Computed values

cubic perovskite CaVO$_3$, under 3 GPa | LDA (remark: doubtful) | largest local magnetic moment (spin contribution) 0.213 μB